Computed values

BaSrZrTiO₆ (space group Pmm2) (superlattice with 2/2 periodicity) was studied in r2SCAN, where its E_form equals -3.49 eV atom⁻¹.

Within MACE-MPA-0 (machine-learned potential), FeRuCo₂Ni₂ (space group Pm) (superlattice with 1/1 periodicity) is found to have an E_form of 0.10 eV atom⁻¹.

Ta₂Nb₂AsP₃ (space group Pm) (superlattice with 2/2 periodicity) was studied in MACE-MPA-0 (machine-learned potential), where its E_form equals -0.84 eV atom⁻¹.

Within AM05, NaAgAu₂O₂ (space group Cmme) (superlattice with 2/2 periodicity) is found to have an E_form of -0.32 eV atom⁻¹.

TaNbPSbS₂ (space group Pm) (superlattice with 2/2 periodicity) was studied in PBE, where its E_form equals -0.63 eV atom⁻¹.

Within PET-MAD-S 1.6+D3(BJ) (machine-learned potential), BaCaNCl (space group R3m) is found to have an E_form of -1.77 eV atom⁻¹.

Within r2SCAN+rVV10, a sheet of CrPCl (remark: doubtful: it includes the strain energy of another functional's geometry) is found to have an E_form of -0.50 eV atom⁻¹.

MnFe₃Ni₃Co (space group Amm2) (superlattice with 1/1 periodicity) was studied in LDA (remark: doubtful: it includes the strain energy of another functional's geometry), where its E_form equals 0.16 eV atom⁻¹.

AgCuNiIn (space group P4/mmm) (superlattice with 2/2 periodicity) was studied in MACE-MPA-0 (machine-learned potential), where its E_form equals 0.04 eV atom⁻¹.

Pd₂BiSn (space group P6̄m2) was studied in r2SCAN, where its E_form equals -0.38 eV atom⁻¹.

MgZnSnSiO₆ (space group R3) (superlattice with 1/1 periodicity) was studied in MACE-MPA-0 (machine-learned potential), where its E_form equals -2.18 eV atom⁻¹.

Within MACE-MPA-0 (machine-learned potential), Ta₂SiGe (space group Pmm2) is found to have an E_form of -0.19 eV atom⁻¹.

Cs2CdPbBr6 (space group P4/mmm) (1 + 1 superlattice) was studied in PBEsol, where its E_form equals -1.38 eV atom⁻¹.

PtIrCo (space group P3m1) was studied in SevenNet-l3i5 (machine-learned potential) (remark: not the ground state), where its E_form equals 0.00 eV atom⁻¹.

Within PET-MAD-S 1.6 (machine-learned potential), InAlAsBi (space group Pmm2) is found to have an E_form of -0.21 eV atom⁻¹.

MoReS2Se2 (space group Cm) was studied in rev-vdW-DF2, where its E_form equals -0.56 eV atom⁻¹.

Zr2CSe MAX phase (space group P63/mmc) was studied in LDA, where its E_form equals -1.36 eV atom⁻¹.

GeS₂ (space group Ibam) was studied in PBE+D3(BJ), where its E_form equals -0.39 eV atom⁻¹. Experiment gives GeS2 (phase not stated) a formation enthalpy of -125.4 kJ/mol (298 K).

Within PBE, vacancy-ordered double perovskite Rb₂SnCl₆ (space group Fm3̄m) is found to have an E_form of -1.62 eV atom⁻¹. When it is measured, the formation enthalpy is -1529 kJ/mol (single crystal, 298 K).

Rb4KNaAu2O2 (space group P4/mmm) (1 + 1 superlattice) was studied in PBEsol, where its E_form equals -0.67 eV atom⁻¹.

Co₂PdPtNi₂ (space group P3m1) (superlattice with 1/1 periodicity) was studied in PBE (remark: doubtful: it includes the strain energy of another functional's geometry), where its E_form equals 0.06 eV atom⁻¹.

Within MACE-MPA-0 (machine-learned potential), Si6GeCSn4 (space group Pm) (1 + 1 superlattice) (remark: doubtful: it relaxed to a cell whose proportions differ from the given one's by over 8%) is found to have an E_form of 0.22 eV atom⁻¹.

Cd₂ZnHgS₂Se₂ (space group R3m) (superlattice with 2/2 periodicity) was studied in PBE, where its E_form equals -0.53 eV atom⁻¹.

Mn₂Fe₂CoNi (space group P4mm) (superlattice with 1/1 periodicity) was studied in PET-OMat-S (machine-learned potential), where its E_form equals 0.06 eV atom⁻¹.